DFT results

At the DFT-r2SCAN level, the recoil ejection of Cl from the surface of initially clean asymmetric-dimer Si(100)-p(2×2) with HCl added to a coverage of 6.8 × 10¹⁴ cm⁻² (kick along the outward normal to the Cl atom, which has 1 Cl-Si bond to the surface and is outermost, 1.18 nm² cell at 0 K) (remark: this method missed its lab check on differences between elements' cohesive energies) shows a ΔE for removal of neutral Cl to infinity (all atoms frozen) of 4.43 eV.

According to r²SCAN+rVV10 on r²SCAN geometries, the recoil ejection of Al from the surface of surface obtained by adding 4.4 Cl atoms per nm² to bare Al(110) (kick along the outward normal to the Al atom, which has 7 Al-Al and 2 Al-Cl bonds to the surface and lies 2.12 Å below the highest atom, 0.90 nm² cell at 0 K) (remark: the same calculation in r2SCAN missed its lab check on differences between elements' cohesive energies) has a ΔE for removal of neutral Al to infinity (all atoms frozen) of 4.32 eV.

At the DFT-r2SCAN level, the recoil ejection of OSiF2(OH) from the surface of α-cristobalite SiO2(101) slab with F coverage 4.9 nm⁻² and 3.7 nm⁻² of additional HF (kick along the outward normal to the group OSiF2(OH) as a whole, which has 1 O-Si bond to the surface and whose O lies 2.60 Å below the highest atom, 1.63 nm² cell at 0 K) (remark: not checked against measurements) shows an energy cost of removing a neutral OSiF2(OH) group with both fragment and surface held rigid of 6.92 eV.

At the HSE06 on r²SCAN geometries level, the recoil ejection of HfF2 from the surface of reconstructed clean monoclinic HfO2(001) after O → 2 F replacement at a density of 2.8 per nm² (kick along the outward normal to the group HfF2 as a whole with ligands that it shared with its neighbours, which has 4 Hf-O and 2 F-Hf bonds to the surface and whose Hf lies 1.21 Å below the highest atom, 1.06 nm² cell at 0 K) (remark: not checked against measurements) shows an energy cost of removing a neutral HfF2 group with both fragment and surface held rigid of 17.47 eV.

At the PBEsol on r²SCAN geometries level, the recoil ejection of Si(OH) from the surface of Si0.5Ge0.5(100), with OH on each dimer's Si and H on its Ge, on alternate sides of the row (kick along the outward normal to the group Si(OH) as a whole, which has 2 Si-Ge and 1 Si-Si bonds to the surface and whose Si lies 2.13 Å below the highest atom, 1.22 nm² cell at 0 K) (remark: not checked against measurements) shows an energy cost of removing a neutral Si(OH) group with both fragment and surface held rigid of 5.89 eV.

According to PBEsol on r²SCAN geometries, the recoil ejection of O from the surface of fluorinated anatase TiO2(001), with 4.7 terminal F per nm² (kick along the outward normal to the O atom, which has 3 O-Ti bonds to the surface and lies 1.90 Å below the highest atom, 1.28 nm² cell at 0 K) (remark: not checked against measurements) has a ΔE for removal of neutral O to infinity (all atoms frozen) of 8.94 eV.

According to r²SCAN+rVV10 on r²SCAN geometries, the recoil ejection of C from the surface of 4H-SiC(0001) with each top-layer Si atom saturated by one H (kick 50° from the outward normal at a random open azimuth to the C atom, which has 4 C-Si bonds to the surface and lies 2.10 Å below the highest atom, 0.98 nm² cell at 0 K) (remark: not checked against measurements) has a ΔE for removal of neutral C to infinity (all atoms frozen) of 13.32 eV.

At the HSE06 on r²SCAN geometries level, the recoil ejection of CH from the surface of diamond(100)-(2×1), with one H on each dimer atom (kick along the outward normal to the group CH as a whole, which has 3 C-C bonds to the surface and whose C lies 1.01 Å below the highest atom, 1.01 nm² cell at 0 K) (remark: the same calculation in r2SCAN missed its lab check on differences between elements' cohesive energies) shows an energy cost of removing a neutral CH group with both fragment and surface held rigid of 12.15 eV.

At the DFT-r2SCAN level, the recoil ejection of TiO3 from the surface of TiN(100) with O on N sites, 8.4 per nm², starting from the bare surface (kick along the outward normal to the group TiO3 as a whole with ligands that it shared with its neighbours, which has 2 Ti-N and 12 O-Ti bonds to the surface and whose Ti lies 0.36 Å below the highest atom, 0.71 nm² cell at 0 K) (remark: not checked against measurements) shows an energy cost of removing a neutral TiO3 group with both fragment and surface held rigid of 20.97 eV.

According to r²SCAN+rVV10 on r²SCAN geometries, the recoil ejection of WCl from the surface of surface obtained by adding 7.1 Cl atoms per nm² to bare W(110) (kick along the outward normal to the group WCl as a whole with ligands that it shared with its neighbours, which has 10 W-W, 1 W-Cl and 2 Cl-W bonds to the surface and whose W lies 1.93 Å below the highest atom, 0.85 nm² cell at 0 K) (remark: the same calculation in r2SCAN missed its lab check on differences between elements' cohesive energies) has an energy cost of removing a neutral WCl group with both fragment and surface held rigid of 10.97 eV.

At the DFT-r2SCAN level, the recoil ejection of N from the surface of initially bare cubic TaN(100), then modified (N replaced by O: 5.2 per nm²) (kick along the outward normal to the N atom, which has 4 N-Ta bonds to the surface and lies 2.38 Å below the highest atom, 0.77 nm² cell at 0 K) (remark: not checked against measurements; r2SCAN probably overstates the slab's magnetism) shows a ΔE for removal of neutral N to infinity (all atoms frozen) of 8.66 eV.

According to HSE06 on r²SCAN geometries, the recoil ejection of ZnF from the surface of rearranged form of fluorinated wurtzite ZnO(10-10), with F (kick along the outward normal to the group ZnF as a whole with ligands that it shared with its neighbours, which has 3 Zn-F, 1 Zn-O and 1 F-Zn bonds to the surface and whose Zn lies 1.34 Å below the highest atom, 1.34 nm² cell at 0 K) (remark: not checked against measurements) has an energy cost of removing a neutral ZnF group with both fragment and surface held rigid of 7.72 eV.

According to DFT-r2SCAN, the recoil ejection of F from the surface of clean amorphous InGaZnO4 after addition of HF at 3.4 nm⁻² (kick along the outward normal to the F atom, which has 1 F-In bond to the surface and lies 0.90 Å below the highest atom, 1.16 nm² cell at 0 K) (remark: not checked against measurements; a learned potential made the glass) has a ΔE for removal of neutral F to infinity (all atoms frozen) of 5.29 eV.

According to PBEsol on r²SCAN geometries, the recoil ejection of Br from the surface of surface obtained by adding 3.6 Br atoms per nm² to bare Mo(110) (kick along the outward normal to the Br atom, which has 3 Br-Mo bonds to the surface and is outermost, 0.84 nm² cell at 0 K) (remark: the same calculation in r2SCAN missed its lab check on differences between elements' cohesive energies) has a ΔE for removal of neutral Br to infinity (all atoms frozen) of 4.42 eV.

At the DFT-r2SCAN level, the recoil ejection of F from the surface of fluorinated α-Al2O3(0001) with 5.1 terminal F and 5.1 bridging F per nm² (kick along the outward normal to the F atom, which has 3 F-Al bonds to the surface and lies 2.33 Å below the highest atom, 1.37 nm² cell at 0 K) (remark: not checked against measurements) shows a ΔE for removal of neutral F to infinity (all atoms frozen) of 7.90 eV.

According to r²SCAN+rVV10 on r²SCAN geometries, the recoil ejection of Br from the surface of surface obtained by adding 5.6 Br atoms per nm² to bare Cu(110) (kick along the outward normal to the Br atom, which has 2 Br-Cu bonds to the surface and is outermost, 0.72 nm² cell at 0 K) (remark: the same calculation in r2SCAN missed its lab check on differences between elements' cohesive energies) has a ΔE for removal of neutral Br to infinity (all atoms frozen) of 3.57 eV.

According to PBEsol on r²SCAN geometries, the recoil ejection of O from the surface of monoclinic ZrO2(001) fluorinated with 7.5 bridging F/nm² (kick along the outward normal to the O atom, which has 3 O-Zr bonds to the surface and lies 1.75 Å below the highest atom, 1.07 nm² cell at 0 K) (remark: not checked against measurements) has a ΔE for removal of neutral O to infinity (all atoms frozen) of 9.93 eV.

At the r²SCAN+rVV10 on r²SCAN geometries level, the recoil ejection of Cl from the surface of initially bare MgO(100), then modified (O replaced by 2 Cl: 0.7 per nm²) (kick along the outward normal to the Cl atom, which has 2 Cl-Mg bonds to the surface and is outermost, 1.41 nm² cell at 0 K) (remark: not checked against measurements) shows a ΔE for removal of neutral Cl to infinity (all atoms frozen) of 5.42 eV.

According to r²SCAN+rVV10 on r²SCAN geometries, the recoil ejection of AlF from the surface of AlN(0001) with an F to top-Al ratio of 3:4 (kick along the outward normal to the group AlF as a whole with ligands that it shared with its neighbours, which has 3 Al-N and 1 F-Al bonds to the surface and whose Al lies 1.81 Å below the highest atom, 1.00 nm² cell at 0 K) (remark: not checked against measurements) has an energy cost of removing a neutral AlF group with both fragment and surface held rigid of 10.35 eV.

According to DFT-r2SCAN, the recoil ejection of O from the surface of bare p(2×2) buckled-dimer (100) surface of germanium modified by adding 1.6 oxygen atoms per square nanometer (kick along the outward normal to the O atom, which has 2 O-Ge bonds to the surface and lies 0.10 Å below the highest atom, 1.28 nm² cell at 0 K) (remark: this method missed its lab check on differences between elements' cohesive energies) has a ΔE for removal of neutral O to infinity (all atoms frozen) of 6.14 eV.

At the HSE06 on r²SCAN geometries level, the recoil ejection of MoCl from the surface of Cl-substituted monolayer MoS2 (1.4 Cl per nm² on S sites) (kick along the outward normal to the group MoCl as a whole with ligands that it shared with its neighbours, which has 5 Mo-S and 2 Cl-Mo bonds to the surface and whose Mo lies 1.77 Å below the highest atom, 1.40 nm² cell at 0 K) (remark: not checked against measurements) shows an energy cost of removing a neutral MoCl group with both fragment and surface held rigid of 10.62 eV.